DFT results

Ba₃SnTa₂O₉ (space group P3̄m1); DFT-r2SCAN; B/G ratio 2.52; longitudinal sound velocity 4.85 km/s; shear sound velocity 2.47 km/s; average speed of sound 2.77 km/s; Debye temperature θ_D 331 K; minimal lattice thermal conductivity (k_min) 0.88 W/(m K)
BaOs₂O₆ (space group P3̄1m); DFT-r2SCAN; energy offset ΔE to the next same-spin valence band 0.53 eV
InGaN2 (space group I-42d); r²SCAN + spin-orbit coupling; spin splitting of the valence band 0.00 meV; spin-splitting energy ΔE (CB) 0.00 meV
Tb₃Ga₅ (space group Pnma); DFT-r2SCAN; 5d-projected electron count per Tb site in the occupied bands 2.2; centre of gravity of the occupied Tb 5d states with respect to the Fermi energy -1.95 eV; 4s-projected electron count per Ga site in the occupied bands 1.1; centre of gravity of the occupied Ga 4s states with respect to the Fermi energy -6.14 eV; 4p-projected electron count per Ga site in the occupied bands 2.1; centre of gravity of the occupied Ga 4p states with respect to the Fermi energy -2.56 eV
BaMg₂Tl₂ (space group I4/mmm); DFT-r2SCAN; mean atomic volume 30.2 Å³/atom
EuAlF₅ (space group Immm), 151Eu Mössbauer resonance; DFT-r2SCAN; isomer shift at Eu nuclei (EuF₃ standard) -15.5 mm/s; eQV_zz(Eu) 13.50 mm/s; europium electric field gradient (V_zz) 10.7 ×10²¹ V/m²; electric field gradient asymmetry η at the europium nucleus 0.77
SrLaNi₄Si₂ (space group P6̄m2); DFT-r2SCAN; absorptive part of the interband relative permittivity at 3 eV 9.5; absorptive part of the interband relative permittivity at 5 eV 5.9
C₁₀H₁₃NO₂S (space group P1̄); r²SCAN+rVV10; average Bader volume per C atom 11.0 Å^3; average Bader volume per H atom 6.4 Å^3; average Bader volume per O atom 18.3 Å^3; average Bader volume per N atom 13.5 Å^3; average Bader volume per S atom 5.6 Å^3
MgGaSi (space group Pnma); DFT-r2SCAN; 400–700 nm absorption cross section per volume of a sphere in water in the small-particle limit 7.5 μm²/μm³; 700–1350 nm absorption cross section per volume of a sphere in water in the small-particle limit 3.4 μm²/μm³
Nb₃RuIr₂ (space group Cmmm); DFT-r2SCAN; real permittivity ε′ at 633 nm 18; ε_2 at 633 nm 28
Ba₂OS (space group Pmn2₁); r²SCAN+rVV10 shifted to the HSE06 gap; n(0) 2.06; ε_∞ 4.23; refractive index at a wavelength of 589 nm 2.13; birefringence in the long-wavelength limit 0.027; 589 nm birefringence 0.022; Abbe number 18
YbLu2Po4 (space group P2/m); r²SCAN+rVV10; bare plasma frequency ω_pl 0.52 eV; Fermi-surface rms average of v_F 1.78 ×10⁵ m/s; bulk resistivity × electron mean free path 511 ×10⁻¹⁶ Ω m²; minimum unscreened plasma frequency 0.25 eV; Drude plasma energy (maximum over directions) 0.62 eV; ρ × λ (best axis) 388 ×10⁻¹⁶ Ω m²